Computed values

Q: What does rSCAN give for t-LaVO₄?
A: The theoretical minimum vertical band gap is 3.358 eV.